First-principles data

SOGGA run on BeHg₄Se₅ [I-4, #82], (100) biaxial strain, ε_∥ = +1.6%, ε_⊥ = 0 finished: elastic strain energy = 4.762 meV atom⁻¹, half-trace of the in-plane stress tensor (compression negative) = 1.850 GPa